We ran DFT-r2SCAN on a-W68Zr32 (at.%) (remark: a learned potential made the glass; this method failed its lab check) and found that its total thermal conductivity λ at T = 600 K is 10.6 W/m·K.
When a-Cu62Y38 (at.%) is calculated with DFT-r2SCAN (remark: a learned potential made the glass; this method failed its lab check), the total thermal conductivity λ at T = 600 K is 10.9 W/m·K.
We ran DFT-r2SCAN on amorphous Ti65P18Al17 (remark: a learned potential made the glass; this method failed its lab check) and found that its total thermal conductivity λ at T = 100 K is 1.70 W/m·K, its total thermal conductivity λ at T = 150 K is 2.43 W/m·K, its total thermal conductivity λ at T = 200 K is 3.08 W/m·K, its total thermal conductivity λ at T = 250 K is 3.71 W/m·K, its total thermal conductivity λ at T = 400 K is 5.55 W/m·K and its total thermal conductivity λ at T = 500 K is 6.78 W/m·K.
We ran DFT-r2SCAN on amorphous Zr62Ti38 (remark: a learned potential made the glass; some cells are partly ordered; this method failed its lab check) and found that its total thermal conductivity λ at T = 600 K is 10.2 W/m·K.
We ran DFT-r2SCAN on a-Ti70Zr22Cu8 (at.%) (remark: a learned potential made the glass; this method failed its lab check) and found that its total thermal conductivity λ at T = 600 K is 8.96 W/m·K.
We ran DFT-r2SCAN on a-Mg70Cu21Au9 (at.%) (remark: a learned potential made the glass; this method failed its lab check) and found that its total thermal conductivity λ at T = 100 K is 4.50 W/m·K, its total thermal conductivity λ at T = 150 K is 6.33 W/m·K, its total thermal conductivity λ at T = 200 K is 7.99 W/m·K, its total thermal conductivity λ at T = 250 K is 9.59 W/m·K, its total thermal conductivity λ at T = 400 K is 14.7 W/m·K and its total thermal conductivity λ at T = 500 K is 18.5 W/m·K.
When a-Zr52.5Cu17.9Ni14.6Al10Ti5 (at.%) is calculated with DFT-r2SCAN (remark: a learned potential made the glass; this method failed its lab check), the total thermal conductivity λ at T = 100 K is 1.87 W/m·K, the total thermal conductivity λ at T = 150 K is 2.63 W/m·K, the total thermal conductivity λ at T = 200 K is 3.35 W/m·K, the total thermal conductivity λ at T = 250 K is 4.06 W/m·K, the total thermal conductivity λ at T = 400 K is 6.20 W/m·K and the total thermal conductivity λ at T = 500 K is 7.64 W/m·K.
When a-Zr71Au19Cu10 (at.%) is calculated with DFT-r2SCAN (remark: a learned potential made the glass; this method failed its lab check), the total thermal conductivity λ at T = 100 K is 1.82 W/m·K, the total thermal conductivity λ at T = 150 K is 2.58 W/m·K, the total thermal conductivity λ at T = 200 K is 3.32 W/m·K, the total thermal conductivity λ at T = 250 K is 4.05 W/m·K, the total thermal conductivity λ at T = 400 K is 6.26 W/m·K and the total thermal conductivity λ at T = 500 K is 7.76 W/m·K.
We ran DFT-r2SCAN on a-Ca80Al20 (remark: a learned potential made the glass; this method failed its lab check) and found that its total thermal conductivity λ at T = 600 K is 12.1 W/m·K.
We ran DFT-r2SCAN on a-Cu66Ni19P15 (at.%) (remark: a learned potential made the glass; this method failed its lab check) and found that its total thermal conductivity λ at T = 600 K is 12.5 W/m·K.
When a-Ti30Cu20Ni20Nb15Zr15 (at.%) is calculated with DFT-r2SCAN (remark: a learned potential made the glass; this method failed its lab check), the total thermal conductivity λ at T = 100 K is 2.00 W/m·K, the total thermal conductivity λ at T = 150 K is 2.81 W/m·K, the total thermal conductivity λ at T = 200 K is 3.56 W/m·K, the total thermal conductivity λ at T = 250 K is 4.30 W/m·K, the total thermal conductivity λ at T = 400 K is 6.50 W/m·K and the total thermal conductivity λ at T = 500 K is 7.99 W/m·K.
We ran DFT-r2SCAN on a-Zr70Cu30 (remark: a learned potential made the glass; this method failed its lab check) and found that its total thermal conductivity λ at T = 600 K is 9.97 W/m·K.